First-principles data

| Crystal | Symmetry | Case | Method | Result |
|---|---|---|---|---|
| IrO2 | P42/mnm | +1.12% shear strain between [100] and [001] | DFT-r2SCAN | density of states within about 0.2 eV of the Fermi level 0.473 states/eV per atom; energy relative to the unstrained cell 0.483 meV/atom; shear stress 1.304 GPa |
| Pd₇Cu | Fmmm | - | DFT-r2SCAN | density of states within about 0.2 eV of the Fermi level 1.744 states/eV per atom; shear modulus (Hill average) 42.83 GPa; Young's modulus (Hill average) 119.1 GPa; Poisson's ratio (Hill average) 0.391; longitudinal speed of sound in a polycrystal 4.553 km/s; transverse speed of sound in a polycrystal 1.927 km/s |
| Ti₂MoAl₃ | Cmmm | - | LAK | density of states within about 0.2 eV of the Fermi level 0.657 states/eV per atom |
| TiCrAs₂ | Pmc2₁ | cell parameters taken from TiMoAs₂ | WC | density of states within about 0.2 eV of the Fermi level 0.657 states/eV per atom |
| Y₂OsPt₃Si₄ | P-4m2 | ε_biax = +2.4% in the (001) plane | DFT-HSE06 | density of states within about 0.2 eV of the Fermi level 0.237 states/eV per atom; energy relative to the unstrained cell 16.94 meV/atom; mean in-plane stress, positive in tension 6.545 GPa |
| CdAsP | C2 | pressure: 1.5 GPa | DFT (LDA) | density of states within about 0.2 eV of the Fermi level 0.308 states/eV per atom |
| Mg₂HfBiO₆ | R3 | ε_biax = +1.2% in the (0001) plane | DFT-PBEsol | density of states within about 0.2 eV of the Fermi level 0.484 states/eV per atom; energy relative to the unstrained cell 2.877 meV/atom; mean in-plane stress, positive in tension 3.416 GPa |
| CuZrP₂ | P4/nmm | pressure: 1.5 GPa | DFT (LDA) | density of states within about 0.2 eV of the Fermi level 0.325 states/eV per atom |
| Pt₃FePdNi₃ | P4mm | - | DFT-HSE06 | density of states within about 0.2 eV of the Fermi level 0.332 states/eV per atom; spin polarisation near the Fermi level -32.46 %; largest spin moment on one atom 3.505 μB |
| Sc3HfN4 | Cmmm | -3% uniaxial strain along [001] | DFT (LDA) | density of states within about 0.2 eV of the Fermi level 0.142 states/eV per atom |
| Ca2Ni2O5 | P4/mmm | - | DFT (LDA) | density of states within about 0.2 eV of the Fermi level 0.632 states/eV per atom |
| ZrTiV₃Pt | R3m | - | rMS-RPBEl | density of states within about 0.2 eV of the Fermi level 0.842 states/eV per atom |